According to r2SCAN+rVV10, a wurtzite Al₀.₆₇Sc₀.₃₃N(0001) film sandwiched between two Pt(111) electrodes under short-circuit boundary conditions (8 cation planes thick, ordered alloy with zigzag chains of the rarer cation, fcc Pt strained to fit the film, abrupt single-domain model, polarized from bottom to top, with one N vacancy in the layer of cation plane 5 from the bottom, one per 55 Å², neutral cell, planes counted from the interface that the polarization points away from) (remark: not checked against measurements) has a layer-resolved density of states at EF for cation layer 7 of 0.0080 per eV per cation and a layer-resolved density of states at EF for cation layer 8 of 0.018 per eV per cation.